First-principles data

At the GGA-PBEsol level, ZnSr₄ [I4/m] shows a density of states within about 0.2 eV of the Fermi level of 1.219 states/eV per atom.
According to WC, KRh2P2 [I4/mmm] has an energy of formation of -0.75 eV per atom.
According to vdW-DF3-opt1, W₂Nb₄SiGe₃ [Amm2] has a density of states within about 0.4 eV of the Fermi level of 0.613 states/eV per atom and an energy of mixing from Nb2WSi2 and Nb2WGe2 in the P4/mbm structure of 0.233 meV/atom.
At the PET-OMat-S (machine-learned potential) level, the (10-10) surface plane of GaAuPd₂Sc₄ [R-3m] (6.7 Å film) shows a surface energy of 1.24 J/m².